{"formula": "As3Ba2Ge2P", "sg": "C2", "xc": "r2SCAN meta-GGA", "remark": "doubtful", "electron band mass [mₑ]": 0.34}
{"formula": "L12 TaCo3", "sg": "Pm-3m", "case": "Sb substituting for Co, 1 in 24", "xc": "DFT-LDA", "remark": "doubtful: it includes the strain energy of another functional's geometry", "ΔE_sub [eV]": 1.31}
{"formula": "MgHgS2", "sg": "R-3m", "xc": "HSE06 hybrid DFT", "calculated direct gap Eg,dir [eV]": 3.092}
{"formula": "chalcopyrite AlCuSe2", "case": "Te_Cu, 1 in 8", "xc": "vdW-DF-cx", "remark": "doubtful", "total spin moment per cell [μ_B]": 0.326, "largest on-site spin moment [μ_B]": 0.120}
{"formula": "Hg2MgS3 (010)", "sg": "Imm2", "case": "18.4 Å film", "xc": "DFT (PBEsol)", "IP [eV]": 6.05}
{"formula": "IrRhY2", "sg": "P4/mmm", "xc": "r²SCAN+SOC", "electronic density of states near the Fermi level (within about 0.4 eV) [states/eV per atom]": 0.402}
{"formula": "AuS4V2", "sg": "Imm2", "case": "neutral Au_S (3-fold site), 35-atom cell", "xc": "r2SCAN meta-GGA", "electronic density of states near the Fermi level (within about 0.4 eV) [states/eV per atom]": 0.532}
{"formula": "Cu5Pt3", "sg": "R-3m", "case": "Ni_Pt, 1 in 12", "xc": "r2SCAN meta-GGA", "electronic density of states near the Fermi level (within about 0.4 eV) [states/eV per atom]": 0.514}
{"formula": "Al3N4Ti (100)", "sg": "I4/mmm", "case": "10.3 Å film", "xc": "MEAM (force field)", "γ_surf [J m⁻²]": 1.56}
{"formula": "Al4LaPd2Ru", "sg": "R-3m", "case": "neutral V_La, 32-atom cell", "xc": "DFT (PBEsol)", "electronic density of states near the Fermi level (within about 0.4 eV) [states/eV per atom]": 0.400}
{"formula": "OSU", "sg": "P4/nmm", "xc": "PBEsol+U", "remark": "doubtful", "electronic density of states near the Fermi level (within about 0.4 eV) [states/eV per atom]": 0.034, "spin polarization P close to the Fermi level [%]": 45.36}
{"formula": "CdHgZn2Te4", "sg": "Pmm2", "case": "neutral Zn-on-Cd antisite, 32-atom cell", "xc": "r2SCAN meta-GGA", "calculated maximum gap around the Fermi energy [eV]": 0.876, "calculated HOMO-LUMO gap [eV]": 0.876}
{"formula": "SrZnGa3", "sg": "Fmm2", "xc": "HSE06 hybrid DFT", "calculated electronic band gap [eV]": 0.00}
{"formula": "Ca2F8Rh (001)", "sg": "C2/m", "case": "4.2 Å film", "xc": "r2SCAN meta-GGA", "net magnetization [Bohr magnetons per atom]": 0.09}
{"formula": "Sc3Hf2ZrN6", "sg": "C2/m", "case": "(010) surface, 4.8 Å film", "xc": "TM", "calculated electronic band gap [eV]": 0.00}
{"formula": "CN3Zr4", "sg": "P-1", "case": "B_C, 1 in 4", "xc": "r2SCAN meta-GGA", "electronic density of states near the Fermi level (within about 0.4 eV) [states/eV per atom]": 0.277}
{"formula": "In2Ir", "sg": "Fm-3m", "case": "neutral Ir_In, 24-atom cell", "xc": "r²SCAN-L", "electronic density of states near the Fermi level (within about 0.4 eV) [states/eV per atom]": 0.599}
{"formula": "Ir2Pt (010)", "sg": "Cmcm", "case": "11.6 Å film", "xc": "r2SCAN meta-GGA", "electron work function [eV]": 5.70}
{"formula": "AlGa3P2Sb2 (11-20)", "sg": "R3m", "case": "6.1 Å film", "xc": "HSE06 hybrid DFT", "calculated electronic band gap [eV]": 0.70}
{"formula": "Ru3V2Zn", "sg": "P4/mmm", "case": "Au_Ru (next to 6 Ru and 8 V), 1 in 12", "xc": "optPBE-vdW", "remark": "doubtful: it includes the strain energy of another functional's geometry", "ΔE_sub [eV]": 1.14}
{"formula": "Cu2HgS4Si", "sg": "Pmn21", "case": "Hf_Hg, 1 in 4", "xc": "evGW0@PBEsol", "calculated maximum gap around the Fermi energy [eV]": 1.099, "calculated HOMO-LUMO gap [eV]": 1.099}
{"formula": "RuIrO4", "sg": "Cmmm", "case": "(010) surface, 6.3 Å film", "xc": "r2SCAN meta-GGA", "average nearest-neighbor distance [Å]": 1.940, "film thickness t from the outermost nuclear positions [Å]": 5.743, "shortest interatomic distance [Å]": 1.875}
{"formula": "AgInSe2", "sg": "R-3m", "case": "Cl_Se, 1 in 26", "xc": "DFT (PBEsol)", "electronic density of states near the Fermi level (within about 0.4 eV) [states/eV per atom]": 0.316}
{"formula": "HfO6SiSn2", "sg": "R3", "case": "neutral Hf_Si, 40-atom cell", "xc": "rVV10", "calculated maximum gap around the Fermi energy [eV]": 1.977, "calculated HOMO-LUMO gap [eV]": 1.977}